PbHgSe₂ [I4̄2d] by GGA-PBEsol => calculated density 6.966 g cm⁻³, nearest-neighbor distance averaged over all atoms 2.739 Å, lattice constant a 6.528 Å, c lattice constant 12.66 Å, Pb-site bond length averaged over the 4 nearest neighbours 2.935 Å
EuIn₂ [Imma] by GGA-PBEsol => calculated density 7.899 g cm⁻³, nearest-neighbor distance averaged over all atoms 3.041 Å, lattice constant a 4.952 Å, lattice constant b 7.580 Å, c lattice constant 8.550 Å, In-site bond length averaged over the 3 nearest neighbours 2.881 Å
Sr₃LaAg₄ [R3̄m] by r²SCAN => calculated density 5.965 g cm⁻³, nearest-neighbor distance averaged over all atoms 3.281 Å, lattice constant a 5.466 Å, c lattice constant 26.89 Å, Sr-site bond length averaged over the 8 nearest neighbours 3.371 Å
Cd₂SnGeS₆ [R3] by r²SCAN+D3(BJ) => calculated density 4.819 g cm⁻³, nearest-neighbor distance averaged over all atoms 2.453 Å, lattice constant a 6.423 Å, c lattice constant 17.61 Å, Cd-site bond length averaged over the 3 nearest neighbours 2.545 Å
A15 V3Ge [Pm-3n] by r²SCAN => calculated density 7.051 g cm⁻³, nearest-neighbor distance averaged over all atoms 2.438 Å, lattice constant a 4.736 Å, Ge-site bond length averaged over the 12 nearest neighbours 2.647 Å; vs experiment: a = 4.769 Å (beta-W type (A15), X-ray diffraction)
TiNbS₄ [C2/m] by GGA-PBEsol => calculated density 3.564 g cm⁻³, nearest-neighbor distance averaged over all atoms 2.348 Å, lattice constant a 14.38 Å, lattice constant b 4.837 Å, c lattice constant 7.576 Å, β angle of the conventional unit cell 107.9 degrees
SrCd₆Zn₄ [P6̄m2] by r²SCAN => calculated density 7.392 g cm⁻³, nearest-neighbor distance averaged over all atoms 2.787 Å, lattice constant a 7.704 Å, c lattice constant 4.473 Å, average Cd-site bond length (first coordination sphere) 3.060 Å
Cr₂Pd₃Pt₃ [Fmmm], opposite spins on successive (010) layers by GGA-PBEsol => calculated density 14.65 g cm⁻³, nearest-neighbor distance averaged over all atoms 2.712 Å
CrPt₉Ag₂ [P4/mmm] by GGA-PBEsol => calculated density 18.72 g cm⁻³, nearest-neighbor distance averaged over all atoms 2.731 Å, lattice constant a 3.908 Å, c lattice constant 11.75 Å, Ag-site bond length averaged over the 12 nearest neighbours 2.789 Å
MgZn₃TeSe₃ [Cm] by GGA-PBEsol => calculated density 4.905 g cm⁻³, nearest-neighbor distance averaged over all atoms 2.486 Å, lattice constant a 15.22 Å, lattice constant b 4.123 Å, c lattice constant 7.109 Å, β angle of the conventional unit cell 117.4 degrees
EuCuSBr [P4/nmm] by GGA-PBEsol => calculated density 6.441 g cm⁻³, nearest-neighbor distance averaged over all atoms 2.707 Å, lattice constant a 4.581 Å, c lattice constant 8.046 Å, Br-site bond length averaged over the 8 nearest neighbours 3.112 Å
MgVRh₂ [Fm3̄m] by r²SCAN => calculated density 8.341 g cm⁻³, nearest-neighbor distance averaged over all atoms 2.629 Å, lattice constant a 6.072 Å, V-site bond length averaged over the 8 nearest neighbours 2.629 Å
Cd₂Ta₂O₇ [C2/m] by HSE06 => calculated density 6.721 g cm⁻³, nearest-neighbor distance averaged over all atoms 1.932 Å, lattice constant a 6.689 Å, lattice constant b 9.541 Å, c lattice constant 5.497 Å, β angle of the conventional unit cell 100.2 degrees
Rb2MgZnF6 [Fm-3m] by GGA-PBEsol => calculated density 4.572 g cm⁻³, nearest-neighbor distance averaged over all atoms 2.198 Å, lattice constant a 8.164 Å, Zn-site bond length averaged over the 6 nearest neighbours 2.061 Å
MgCdZnSe2S [P1], P1 order with 50% unlike pairs by HSE06 => calculated density 4.369 g cm⁻³, nearest-neighbor distance averaged over all atoms 2.471 Å, lattice constant a 8.229 Å, lattice constant b 8.229 Å, c lattice constant 9.272 Å
SrCd2Bi2 [P-3m1] by r²SCAN => calculated density 7.410 g cm⁻³, nearest-neighbor distance averaged over all atoms 3.070 Å, lattice constant a 4.864 Å, c lattice constant 7.989 Å, Bi-site bond length averaged over the 7 nearest neighbours 3.183 Å